At the DD-r²SCAN + one-dimensional multiphonon theory with HSE06 coupling level, a native oxygen interstitial (O_i) in wurtzite zinc monoxide (net magnetization 1 μB (q = +1), 0 μB (q = 0)) (remark: such values missed their lab check badly, and real capture can be far faster) shows a direct multiphonon capture cross-section at 300 K (hole capture at charge 0) of 1.2e-15 cm².

At the r²SCAN+rVV10 on rescaled r²SCAN geometries level, P trapped at a vacancy of Si in NbSi2 (P6222) (P next to 5 Nb and 7 Si) (remark: not checked against measurements) shows a binding energy of interstitial P to the vacancy (positive if they attract, without zero-point energy) of 5.70 eV and a binding energy of interstitial P to the vacancy (positive if they attract, with zero-point energy from r2SCAN) of 5.71 eV.